When VNi (I41/amd) is calculated with SevenNet-0 (machine-learned potential), the lowest optical-branch frequency at the BZ center (negative for an imaginary mode) is 146.1 cm⁻¹. When Be2Pb2SSe3 (P3m1) is calculated with hybrid DFT (HSE06), the mean atomic volume is 25 A^3/atom. We ran r²SCAN+rVV10 on C2Cl2FNS (P212121) and found that its average electron effective mass is 2.46 m₀. When Sc4RuAu2Ga (R-3m) is calculated with r²SCAN+rVV10, the DOS within ~0.2 eV of EF is 0.574 states/eV per atom. We ran hybrid DFT (HSE06) on NbRhNi2 (P4/mmm) and found that its mean atomic volume is 13 A^3/atom. We ran DFT (PBEsol) on Ca4Mg2As2BiSb (Cm) and found that its average electron effective mass is 0.29 m₀. When SrPbGe2O6 (Fm-3m) (+1.5% uniaxial strain along [111]) is calculated with SCAN0, the theoretical direct gap Eg,dir is 2.827 eV. When Fe6AlSi (P-6m2) is calculated with PET-OMat-S (machine-learned potential), the mean atomic volume is 12 A^3/atom.